First-principles data

We ran r2SCAN+rVV10 on In2W2O5 (space group P21/c, No. 14) (remark: the magnetic order is undecided) and found that its magnetic moment per atom is 0.01 μB per atom.
When FeScTaO5 (space group Cc, No. 9) is calculated with r2SCAN+U, the density is 6.61 g/cm3 and the energy above the convex hull of competing phases is 58 meV per atom.
When CoTa2S6 (space group C2/m, No. 12) is calculated with r2SCAN+rVV10, the magnetic moment per atom is 0.00 μB per atom.
We ran r2SCAN on Ti2NbMo (space group Imm2, No. 44) and found that its logarithmic average phonon frequency ω_log in r2SCAN is 17.9 meV, its clean-limit London penetration depth (r2SCAN) is 57 nm, its clean-limit coherence length (r2SCAN) is 17 nm, its relative width of the superconducting gap distribution on the Fermi surface (r2SCAN functional) is 32 % and its λep⟨(ħω)²⟩ with the r²SCAN functional is 399 meV².
We ran r2SCAN on V2Mn2Fe2Si5 (space group Ibam, No. 72) and found that its bulk modulus K is 169 GPa.
We ran r2SCAN on SrSn2 (space group P-3m1, No. 164) and found that its V/N is 33.1 Å^3/atom.
We ran r2SCAN+rVV10 on Ga3CrTe6 (space group P-31m, No. 162) and found that its heat of formation is -0.39 eV/atom.
We ran r2SCAN on NaN3 (space group R-3m, No. 166) and found that its magnetic moment per atom is 0.00 μB per atom.
We ran r2SCAN+U on InAl2TiO6 (space group Pna21, No. 33) and found that its heat of formation is -2.93 eV/atom.
We ran r2SCAN+rVV10 on GaCrMoTe4 (space group P-1, No. 2) and found that its heat of formation is -0.27 eV/atom.
We ran HSE06 on NaBaMnRuO6 (space group F-43m) and found that its theoretical bandgap energy is 0.80 eV.
When NbNi3P3 (space group Pmmn, No. 59) (non-spin-polarized) is calculated with r2SCAN+rVV10, the density is 6.57 g/cm3, the atomisation energy per atom is 5.15 eV/atom and the total DOS at the Fermi energy is 0.372 per eV per atom.
When RuIrSe4 (space group Pmn21, No. 31) is calculated with r2SCAN+rVV10, the density is 8.89 g/cm3, the energy above the convex hull of competing phases is 26 meV per atom, the atomisation energy per atom is 4.64 eV/atom and the total DOS at the Fermi energy is 0.14 per eV per atom.
When MnTiN2 (space group P2/c, No. 13) is calculated with SCAN, the maximum local magnetic moment is 3.90 μ_B, the magnetization is 0.00 T, the magnitude of the spin polarisation P at the Fermi energy is 0.00 % and the energy of the lowest non-ferromagnetic order relative to the ferromagnetic state is -65 meV per magnetic atom.
We ran r2SCAN+rVV10 on Rb2PtC2 (space group P-3m1) and found that its theoretical minimum vertical gap between the valence and conduction bands is 1.22 eV.
When RaBiO3 (space group R-3) is calculated with r2SCAN, the density is 9.38 g/cm3, the energy above the convex hull of competing phases is -28 meV per atom and the atomisation energy per atom is 4.39 eV/atom.